Simulation summary

When WMo2ReS8 [P3m1] (+1.2% biaxial strain in the (0001) plane) is calculated with PBE+D3(BJ), the lattice parameter a is 3.186 Å, the c-axis lattice parameter is 23.89 Å, the crystal density is 6.470 g cm⁻³, the mean nearest-neighbour (NN) spacing is 2.405 Å, the shortest bond length from Mo to its first coordination sphere is 2.408 Å and the maximum first-shell Mo–neighbour separation r_max is 2.409 Å.

We ran PBE on monoclinic Hf2ZrSiO8 [No. 8] (at a pressure of 5 GPa) and found that its lattice parameter a is 14.71 Å, its length of lattice vector b is 3.198 Å, its c-axis lattice parameter is 6.176 Å, its crystal density is 6.909 g cm⁻³, its mean nearest-neighbour (NN) spacing is 1.887 Å and its shortest bond length from Si to its first coordination sphere is 1.680 Å.